Q: What does PBEsol give for La2WO6 (I-42m)?
A: The cell length a is 4.255 Å, the lattice parameter c is 16.22 Å, the crystal density is 6.306 g/cm³, the average distance from each atom to its closest neighbor is 2.064 Å, the min. W–1NN distance is 1.788 Å and the longest W bond length in the first coordination shell is 1.788 Å.

Q: What does PBEsol give for FePd (R$\bar{3}$m)?
A: The formation energy is 0.04 eV per atom.